DFT results

GGA-PBE predicts that Ca2CdGe (Fmmm, #69) (uniaxial strain ε = +2% along [001]) has a mean transverse strain of -0.409 %.